Calculated properties

Calculations on rhombohedral Sn3Ge2SiN8 (space group R3m) ([1-100] axis strained uniaxially by -0.5%) with r²SCAN yield a hole mass (harmonic mean over directions) of 0.661 m_e, an energy relative to the unstrained cell of 0.379 meV/atom and a uniaxial stress, positive in tension of -1.903 GPa.